First-principles data

formula & symmetry & functional & remark & result \\
\hline
Pt2AgB & P21/m, No. 11 & AM05 & doubtful: it includes the strain energy of another functional's geometry & enthalpy of formation -0.21 eV atom⁻¹ \\
NiSnSb & Pmn21, No. 31 & AM05 & - & near-Fermi-level density of states (DOS, window half-width ≈ 0.4 eV) 0.388 states/eV per atom \\